Calculated properties

Compound & Symmetry & Case & Method & Result & lab value \\
\hline
Ti22Ta2O49 & Pmm2 & - & r²SCAN+U & crystal density 4.37 g/cm^3; E_compound − E_competing phases 38 meV atom⁻¹ & - \\
SnB3O6 & P2, monoclinic & - & r²SCAN & crystal density 3.40 g/cm^3; E_compound − E_competing phases 89 meV atom⁻¹; crystal binding energy relative to isolated atoms 6.13 eV/atom & - \\
Na3MgAlSnO6 & C2 & - & r²SCAN & crystal density 4.35 g/cm^3; E_compound − E_competing phases 27 meV atom⁻¹; crystal binding energy relative to isolated atoms 4.77 eV/atom & - \\
CsNb5W4Si18N36 & Amm2, orthorhombic & - & r²SCAN & crystal density 4.48 g/cm^3; E_compound − E_competing phases 37 meV atom⁻¹; crystal binding energy relative to isolated atoms 6.17 eV/atom; density of states at the Fermi energy 0.10 per eV per atom & - \\
NaGaTe2 & P3m1 & - & r²SCAN+rVV10 & crystal density 4.63 g/cm^3; crystal binding energy relative to isolated atoms 2.80 eV/atom; density of states at the Fermi energy 0.157 per eV per atom & - \\
CuCrO2 & P63/mmc & - & r²SCAN+U & crystal density 5.60 g/cm^3; E_compound − E_competing phases -59 meV atom⁻¹ & - \\
ThTaMoO6 & Pna21, orthorhombic & - & r²SCAN+U+rVV10 & crystal density 8.59 g/cm^3; E_compound − E_competing phases 27 meV atom⁻¹ & - \\
Fe3Ru2Si3 & P63/mcm, hexagonal & - & r²SCAN & crystal density 7.36 g/cm^3; crystal binding energy relative to isolated atoms 5.31 eV/atom; density of states at the Fermi energy 0.452 per eV per atom & - \\
Cs3ZrNbAs4 & P212121, orthorhombic & - & r²SCAN & crystal density 4.09 g/cm^3; E_compound − E_competing phases 75 meV atom⁻¹; crystal binding energy relative to isolated atoms 3.58 eV/atom & - \\
BaLa3SbTe3 & P4/mmm, tetragonal & - & r²SCAN+rVV10 & crystal density 6.11 g/cm^3; E_compound − E_competing phases 45 meV atom⁻¹; crystal binding energy relative to isolated atoms 4.96 eV/atom; density of states at the Fermi energy 0.40 per eV per atom & - \\
CsHf2N3 & Cmc21, orthorhombic & - & r²SCAN & crystal density 8.07 g/cm^3; E_compound − E_competing phases 53 meV atom⁻¹; crystal binding energy relative to isolated atoms 6.05 eV/atom & - \\
α-gallium oxyhydroxide & Pnma, orthorhombic & - & vdW-DF3-opt2 & crystal density 5.11 g/cm^3; E_compound − E_competing phases -17 meV atom⁻¹ & density = 5.23 g/cm³ (orthorhombic, 298 K) \\
CrCoB & Pnma, orthorhombic & - & r²SCAN & crystal density 7.32 g/cm^3; E_compound − E_competing phases 60 meV atom⁻¹; crystal binding energy relative to isolated atoms 5.02 eV/atom; density of states at the Fermi energy 0.48 per eV per atom & - \\
In31TcO31N & Cm, monoclinic & - & r²SCAN & crystal density 5.95 g/cm^3; E_compound − E_competing phases 44 meV atom⁻¹; crystal binding energy relative to isolated atoms 4.17 eV/atom & - \\
NaY3GeS3 & I4132, cubic & - & r²SCAN & crystal density 4.13 g/cm^3; E_compound − E_competing phases 13 meV atom⁻¹; crystal binding energy relative to isolated atoms 5.20 eV/atom & - \\
Ba2BiCuO6 & Fm-3m, cubic & - & r²SCAN+U & crystal density 7.67 g/cm^3; E_compound − E_competing phases 51 meV atom⁻¹; density of states at the Fermi energy 0.07 per eV per atom & - \\
Bi2O2(C4O4) & C2/m, monoclinic & - & r²SCAN+rVV10 & crystal density 5.74 g/cm^3; E_compound − E_competing phases 274 meV atom⁻¹; crystal binding energy relative to isolated atoms 5.32 eV/atom & - \\
Y6BiTe7I7 & R32 & - & r²SCAN+D4 & crystal density 4.89 g/cm^3; E_compound − E_competing phases 57 meV atom⁻¹ & - \\
Cs2Hf4Ti3C14Te6Se6 & P3, trigonal & - & r²SCAN+rVV10 & crystal density 5.23 g/cm^3; E_compound − E_competing phases 97 meV atom⁻¹; crystal binding energy relative to isolated atoms 5.91 eV/atom; density of states at the Fermi energy 0.26 per eV per atom & - \\
Mn5Rh4Au4Si & Cmmm, orthorhombic & - & r²SCAN & crystal density 11.98 g/cm^3; E_compound − E_competing phases 15 meV atom⁻¹; crystal binding energy relative to isolated atoms 4.49 eV/atom; density of states at the Fermi energy 0.29 per eV per atom & - \\
In4SbP3 & I-42m & - & r²SCAN+rVV10 & crystal density 5.08 g/cm^3; E_compound − E_competing phases 28 meV atom⁻¹; crystal binding energy relative to isolated atoms 3.29 eV/atom & - \\
Ti3TaN4 & Pm-3m, cubic & - & r²SCAN & crystal density 8.06 g/cm^3; E_compound − E_competing phases 64 meV atom⁻¹; crystal binding energy relative to isolated atoms 6.88 eV/atom; density of states at the Fermi energy 0.42 per eV per atom & - \\
dimorphite (tetraarsenic trisulfide) & - & - & r²SCAN+rVV10 & crystal density 3.60 g/cm^3; E_compound − E_competing phases 16 meV atom⁻¹; crystal binding energy relative to isolated atoms 3.19 eV/atom & density = 3.58 g/cm³ (dimorphite (II), natural mineral) \\
CuAlTeS & Pmc21, orthorhombic & - & r²SCAN & crystal density 4.63 g/cm^3; E_compound − E_competing phases 85 meV atom⁻¹; crystal binding energy relative to isolated atoms 3.79 eV/atom & - \\
benitoite-type BaTiSi3O9 & - & - & r²SCAN & crystal density 3.66 g/cm^3; E_compound − E_competing phases -22 meV atom⁻¹; crystal binding energy relative to isolated atoms 6.49 eV/atom & density = 3.6 g/cm³ (298 K) \\
CoIr14Ga15Al & R3m, rhombohedral & - & r²SCAN & crystal density 14.70 g/cm^3; E_compound − E_competing phases 27 meV atom⁻¹; crystal binding energy relative to isolated atoms 5.32 eV/atom; density of states at the Fermi energy 0.19 per eV per atom & - \\
Hf12TlGe4C6Bi & P-6, hexagonal & - & r²SCAN & crystal density 12.23 g/cm^3; crystal binding energy relative to isolated atoms 6.73 eV/atom; density of states at the Fermi energy 0.353 per eV per atom & - \\
ZrInB & R-3m, rhombohedral & treated as non-magnetic & r²SCAN & crystal density 7.27 g/cm^3; crystal binding energy relative to isolated atoms 5.39 eV/atom; density of states at the Fermi energy 0.254 per eV per atom & - \\
K5Na13Ba9O18 & P31m, trigonal & - & r²SCAN+rVV10 & crystal density 4.16 g/cm^3; E_compound − E_competing phases 23 meV atom⁻¹; crystal binding energy relative to isolated atoms 3.93 eV/atom & - \\
NaGd2Os5Si5 & P4/nmm, tetragonal & - & r²SCAN & crystal density 10.45 g/cm^3; E_compound − E_competing phases 17 meV atom⁻¹; crystal binding energy relative to isolated atoms 6.24 eV/atom; density of states at the Fermi energy 0.47 per eV per atom & - \\
Cu16Zn8Sn8OTe7Se24 & P1, triclinic & - & HSEsol & crystal density 5.81 g/cm^3 & - \\
Ru3Pt & R-3m, rhombohedral & - & r²SCAN & crystal density 14.82 g/cm^3; E_compound − E_competing phases 29 meV atom⁻¹; crystal binding energy relative to isolated atoms 6.13 eV/atom; density of states at the Fermi energy 1.00 per eV per atom & - \\